Simulation summary

Formula  Symmetry  System  Theory  Remark  Result
Mg2AgF5  Cmcm  neutral O interstitial, 48-atom cell  HSEsol  doubtful  calculated widest band gap in the vicinity of the Fermi level 2.215 eV
InGa5TeSe5  -  neutral Se vacancy (site 1 of 5) in a sheet, 36-atom cell  DFT (r2SCAN)  -  calculated widest band gap in the vicinity of the Fermi level 0.926 eV; calculated energy of the lowest unoccupied state relative to the highest occupied state 0.926 eV
LaGaOSe2  Pca21, orthorhombic  -  hybrid DFT (HSE06)  -  calculated widest band gap in the vicinity of the Fermi level 2.614 eV; calculated energy of the lowest unoccupied state relative to the highest occupied state 2.614 eV
Hg2NBr (bromide of Millon's base)  P63/mmc, hexagonal  -  DD-PBE0  -  calculated widest band gap in the vicinity of the Fermi level 2.436 eV; calculated energy of the lowest unoccupied state relative to the highest occupied state 2.436 eV